- LaZnSn in P-6m2: DFT (r2SCAN) electrons per atom (filled shells, La 5d) 2.3, band centre from the Fermi level (filled shells, La 5d) -1.96 eV, electrons per atom (filled shells, La 4f) 0.1, band centre from the Fermi level (filled shells, La 4f) -1.57 eV, electrons per atom (filled shells, Zn 3d) 9.9, band centre from the Fermi level (filled shells, Zn 3d) -7.54 eV
- NaCeSn in P63/mmc: DFT (r2SCAN) nearest neighbours (Ce–Sn) 3.21 Å, nearest neighbours (Na–Na) 3.32 Å
- ordered LaGe0.5Si0.5 in Cmc21: DFT (r2SCAN) states at the Fermi level per eV per atom of its element (La 5d) 0.90, states at the Fermi level per eV per atom of its element (La 4f) 0.082, states at the Fermi level per eV per atom of its element (Ge 4s) 0.013, states at the Fermi level per eV per atom of its element (Ge 4p) 0.23, states at the Fermi level per eV per atom of its element (Si 3p) 0.24
- CuNi2F6 in P42/mnm: r²SCAN+U nearest neighbours (Cu–F) 1.93 Å, nearest neighbours (Ni–F) 1.97 Å
- Cs2K2CdAs2 in R-3m: r²SCAN+rVV10 hole mass (in the ab plane) 2.0 m_e, hole mass (along c) 1.1 m_e
- BaAc2BeS5 in I4/mcm: DFT (r2SCAN) field gradient Vzz (Ba) -5.01 ×10²¹ V/m², field gradient's asymmetry (Ba) 0.00, quadrupole coupling size (Ba) 28.6 MHz, highest NQR line (Ba) 14.3 MHz, field gradient Vzz (Be) -0.075 ×10²¹ V/m², field gradient's asymmetry (Be) 0.00
- Cu3TaNbO8 in P1: r²SCAN+U electrons per atom (filled shells, Cu 3d) 9.2, band centre from the valence band top (filled shells, Cu 3d) -3.32 eV, electrons per atom (filled shells, Ta 5d) 2.3, band centre from the valence band top (filled shells, Ta 5d) -3.99 eV, electrons per atom (filled shells, Nb 4d) 2.5, band centre from the valence band top (filled shells, Nb 4d) -4.02 eV
- NaGaSiS4 in Cmcm: DFT (r2SCAN) field gradient Vzz (Na) -0.74 ×10²¹ V/m², field gradient's asymmetry (Na) 0.86, quadrupole coupling size (Na) 1.85 MHz, highest NQR line (Na) 1.03 MHz, field gradient Vzz (Ga) 2.04 ×10²¹ V/m², field gradient's asymmetry (Ga) 0.07